{"formula": "Ru in place of one Al atom 4.0 Å below the Al-terminated Al3Ta(110) surface", "xc": "BEEF-vdW on rescaled rev-vdW-DF2 geometries", "remark": "the same calculation in rev-vdW-DF2 missed its lab check on pure metals", "substitution energy (Ru taken from solid Ru, Al returned to solid Al) [eV]": 1.15}
{"formula": "S-doped stepped Ru(101̄5) (one dopant atom on the Ru site 0.8 Å below the surface)", "case": "relaxed S position: off-site", "xc": "r²SCAN+rVV10 on rescaled rev-vdW-DF2 geometries", "remark": "the same calculation in rev-vdW-DF2 missed its lab check on pure metals; metastable, as the impurity lies lower away from the site", "substitution energy (S taken from gaseous H2S minus H2, Ru returned to solid Ru) [eV]": -0.62, "segregation energy (from the like site 3.9 Å deep, negative if this site is favored) [eV]": -2.58}
{"formula": "one oxygen atom incorporated substitutionally on the tantalum sublattice 3.3 Å beneath the epsilon-TaN(101̄1) surface terminated by nitrogen", "case": "relaxed O position: off-site", "xc": "RPBE on rescaled rev-vdW-DF2 geometries", "remark": "the same calculation in rev-vdW-DF2 missed its lab check on pure metals; metastable, as the impurity lies over 1 eV lower away from the site", "substitution energy (O taken from gaseous H2O minus H2, Ta returned to solid Ta) [eV]": 4.16}
{"formula": "single O_Si defect 3.2 Å beneath the Si-terminated Mo₃Si(110) surface", "case": "relaxed O position: off-site", "xc": "BEEF-vdW on rescaled rev-vdW-DF2 geometries", "remark": "the same calculation in rev-vdW-DF2 missed its lab check on pure metals", "substitution energy (O taken from gaseous H2O minus H2, Si returned to solid Si) [eV]": 4.14}